DFT results

## γ-TaNO, uniaxially strained by +1.6% along [100], zero transverse strain
PBEsol results
mean distance to the nearest neighbour: 1.954 Å
shortest distance from O to its first shell of neighbours: 1.919 Å
longest distance from O to its first shell of neighbours: 1.981 Å

## Co<sub>2</sub>PI (P-6m2), lattice parameters set to Fe<sub>2</sub>PI values
PBE results
mean distance to the nearest neighbour: 2.463 Å
mean distance from the Co site to its 4 nearest neighbours: 2.347 Å

## Pt3Te2, sheet, +1% biaxial strain in its plane
PBE results
mean distance to the nearest neighbour: 2.656 Å
height between the outermost atoms: 5.147 Å
shortest distance from Te to its first shell of neighbours: 2.574 Å
longest distance from Te to its first shell of neighbours: 2.779 Å

## TaW<sub>3</sub>S<sub>8</sub> (Cm), (100) in-plane biaxial strain of +2%, no out-of-plane cell relaxation
PBE+D3(BJ) results
mean distance to the nearest neighbour: 2.423 Å
shortest distance from Ta to its first shell of neighbours: 2.450 Å
longest distance from Ta to its first shell of neighbours: 2.486 Å

## Al<sub>4</sub>P<sub>2</sub>AsSb (Pmm2), lattice parameters set to Ga<sub>4</sub>P<sub>2</sub>AsSb values
PBE results
mean distance to the nearest neighbour: 2.464 Å
mean distance from the Al site to its 4 nearest neighbours: 2.490 Å

## Ti<sub>2</sub>SSe<sub>3</sub> (P3m1), lattice parameters set to Sn<sub>2</sub>SSe<sub>3</sub> values
PBE+D3(BJ) results
mean distance to the nearest neighbour: 2.581 Å
mean distance from the Ti site to its 6 nearest neighbours: 2.595 Å

## GaAlNP (P3m1), uniaxially strained by -3% along [11-20], zero transverse strain
PBEsol results
mean distance to the nearest neighbour: 2.016 Å
shortest distance from Ga to its first shell of neighbours: 2.057 Å
longest distance from Ga to its first shell of neighbours: 2.321 Å

## Sn<sub>2</sub>ZrSiO<sub>6</sub> (Amm2), lattice parameters set to Ge<sub>2</sub>ZrSiO<sub>6</sub> values
r2SCAN results
mean distance to the nearest neighbour: 1.868 Å
mean distance from the Sn site to its 5 nearest neighbours: 2.363 Å

## In<sub>2</sub>ScAlN<sub>4</sub> (Pm), lattice parameters set to In<sub>2</sub>GaAlN<sub>4</sub> values
PBE results
mean distance to the nearest neighbour: 1.995 Å
mean distance from the Sc site to its 4 nearest neighbours: 2.094 Å

## AuSbPCl (P3m1), lattice parameters set to AuSbAsCl values
PBE+D3(BJ) results
mean distance to the nearest neighbour: 2.484 Å
mean distance from the P site to its 4 nearest neighbours: 2.476 Å

## WTa5N6 (C2/m), on the lattice of WMo5N6
PBE results
mean distance to the nearest neighbour: 2.177 Å
mean distance from the Ta site to its 6 nearest neighbours: 2.184 Å

## TaPtSe<sub>4</sub> (P2/m), lattice parameters set to TiPtSe<sub>4</sub> values
rVV10 results
mean distance to the nearest neighbour: 2.589 Å
mean distance from the Ta site to its 6 nearest neighbours: 2.621 Å

## NbAlN<sub>2</sub> (P3m1), lattice parameters set to NbVN<sub>2</sub> values
PBE results
mean distance to the nearest neighbour: 1.949 Å
mean distance from the Al site to its 4 nearest neighbours: 1.902 Å

## CdSn2ZnO4 (P4mm), on the lattice of CuSn2ZnO4
PBE+D3(BJ) results
mean distance to the nearest neighbour: 2.131 Å
mean distance from the Cd site to its 4 nearest neighbours: 2.224 Å

## W3MoS8 (Imm2), +2% uniaxial strain along [100], other dimensions held
PBE+D3(BJ) results
mean distance to the nearest neighbour: 2.403 Å
shortest distance from W to its first shell of neighbours: 2.397 Å
longest distance from W to its first shell of neighbours: 2.418 Å

## NaFeO2 (C2/m), +2% uniaxial strain along [001], other dimensions held
PBEsol results
mean distance to the nearest neighbour: 2.096 Å
shortest distance from Na to its first shell of neighbours: 2.369 Å
longest distance from Na to its first shell of neighbours: 2.419 Å